{"formula": "PtNiSi4", "sg": "R-3m", "xc": "DFT-PBEsol", "ρ_0 × λ (∥ c) [10⁻¹⁶ Ω m²]": 16.34}